Simulation summary

At the HSE06@PBE level, MgZn5O6 [P3m1] (+2% biaxial strain in the (0001) plane) shows a theoretical band gap of 2.79 eV.
At the GGA-PBEsol level, Ga2BC2 [I4/mmm] shows a lattice constant a of 3.265 Å, a lattice constant c of 10.21 Å and a density of 5.321 g/cm³.
According to PBE+D3, Cd2Zn6SeS5Te2 [Cmm2] (+2% biaxial strain in the (001) plane) has a mean electron effective mass of 0.12 electron masses.
According to GGA-PBE, orthorhombic AlInNSb [Pmm2, no. 25] has a density of states within about 0.2 eV of the Fermi level of 0.310 states/eV per atom, a shear modulus (Hill average) of 24.53 GPa and a Young's modulus (Hill average) of 65.72 GPa.
At the GGA-PBEsol level, Nb3Co3Ge2Si [P-62m] shows a density of states within about 0.2 eV of the Fermi level of 0.771 states/eV per atom, a spin polarisation near the Fermi level of 0.25 % and a largest spin moment on one atom of 0.413 μB.
At the GGA-PBE level, orthorhombic ordered LiGa0.5Al0.5O2 [C222_1, no. 20] shows a hole mass (harmonic mean over directions) of 2.801 m_e.
According to PBEsol0, orthorhombic ordered Sn0.5Ge0.5S [Pmn2_1, no. 31] ([001]–[100] shear strain: +3.6%) has a theoretical smallest direct gap of 2.193 eV.
At the r²SCAN level, tetragonal TiAl2PbO6 [P4/mmm, no. 123] (remark: doubtful) shows a mean electron effective mass of 1.23 electron masses.
At the GGA-PBE level, Hg2SSe [P3m1] shows a lattice constant a of 4.327 Å, a lattice constant c of 21.25 Å, a density of 7.405 g/cm³, a mean distance to the nearest neighbour of 2.630 Å, a shortest distance from Hg to its first shell of neighbours of 2.588 Å and a longest distance from Hg to its first shell of neighbours of 2.716 Å.
According to GFN1-xTB (tight binding), β-Si3N4 (+2% isotropic strain within the (11-20) plane) has a hole mass (harmonic mean over directions) of 1.661 m_e, an energy relative to the unstrained cell of 9.537 meV/atom and a mean in-plane stress, positive in tension of 6.629 GPa.
At the PET-OMat-S (machine-learned potential) level, kesterite-type SnZnCu2S4 (-0.8% isotropic strain within the (001) plane) shows an energy relative to the unstrained cell of 0.632 meV/atom and a mean in-plane stress, positive in tension of -0.626 GPa.
At the r²SCAN level, W3MoS8 [P-6m2] (remark: doubtful: it includes the strain energy of another functional's geometry) shows a formation energy of -0.95 eV per atom.
According to GGA-PBEsol, monoclinic ordered Zr0.5Ti0.5Si2 [C2/m, no. 12] has a volume of 15.2 Å³ per atom.
According to PET-MAD-S 1.6 (machine-learned potential), rhombohedral NbTaCN [R-3m, no. 166] (R-3m-type order, 38% pairs of dissimilar atoms) has an energy relative to the R-3m order with 25% unlike pairs of -4.165 meV/atom.
At the rSCAN level, rhombohedral ordered Mg0.4Cd0.6O [R3m, no. 160] (remark: doubtful: it includes the strain energy of another functional's geometry) shows a formation energy of -1.81 eV per atom.
According to r²SCAN, spinel Ga2ZnO4 has a volume of 10.3 Å³ per atom.